Calculated properties

| formula | case | functional | resistivity–mean free path product in the basal plane [10⁻¹⁶ Ω m²] | ρλ along the c-axis [10⁻¹⁶ Ω m²] | strain energy E_s [meV/atom] | average in-plane stress (tensile positive) [GPa] |
|---|---|---|---|---|---|---|
| barium-I | -3% biaxial strain in the (001) plane | DFT (r2SCAN) | 25.15 | 22.54 | 4.963 | -0.378 |